Task: estimate the PET-MAD-S 1.6+D3(BJ) (machine-learned potential) result for a neutral missing sulfur atom (site 2 of 3) in Pt2S3Se [Pm] (24-atom host supercell, chemical potentials taken from the elemental phases).
Answer: energy of formation 2.55 eV